At the MS-B86bl level, Mn<sub>2</sub>PdGe [P4/mmm, tetragonal] shows a net spin moment of 1.95 μB/atom.
According to DFT-r2SCAN, K<sub>3</sub>NbS<sub>4</sub> [I-43m, cubic] has a V/N of 29.2 Å³ per atom.
At the DFT-PBEsol level, KRhSe<sub>2</sub> [R-3m, rhombohedral] shows an elastic Debye temperature θ<sub>D</sub> of 275.6 K.
According to OFR2, CrGa2 [P6/mmm] has a net spin moment of 0.99 μB/atom.
According to DFT-HSE06, Ti<sub>3</sub>Os [Immm, orthorhombic] has a calculated electronic band gap of 0.00 eV.
According to TASK, Sr<sub>2</sub>AuO<sub>2</sub>Cl [R-3m, rhombohedral] has a calculated electronic band gap of 3.85 eV.
According to DFT-r2SCAN, ordered PbGe<sub>0.5</sub>Si<sub>3.5</sub> [Imm2, orthorhombic] has a density of states within about 0.2 eV of the Fermi energy of 0.044 states/eV per atom, an isotropic shear modulus μ (Hill approximation) of 46.87 GPa, a Young's modulus E in the Hill approximation of 115.7 GPa, a VRH Poisson's ratio of 0.234, a longitudinal acoustic velocity (polycrystalline average) of 5.309 km s⁻¹ and a transverse elastic wave velocity in the polycrystal of 3.127 km s⁻¹.
According to DFT-r2SCAN, BeCdO<sub>2</sub> [I-42d, tetragonal] (remark: without LO-TO splitting) has a highest Γ-point phonon frequency of 683 cm^-1.
At the DFT-HSE06 level, Ra<sub>2</sub>MgF<sub>6</sub> [I4/mmm, tetragonal] shows a calculated electronic band gap of 8.52 eV.
At the WC level, ordered LiGaSe<sub>0.5</sub>S<sub>1.5</sub> [C2, monoclinic] shows a ΔH<sub>f</sub> of -0.99 eV/atom.
At the PET-MAD-S 1.6 (machine-learned potential) level, CsY<sub>2</sub>TlSe<sub>4</sub> [P-6m2, hexagonal] (+1% [0001] uniaxial strain) shows a strain energy of 0.570 meV/atom and a uniaxial stress σ (positive in tension) of 0.591 GPa.
According to TASK, Cu2InSbO6 [R3] has a calculated electronic band gap of 0.00 eV.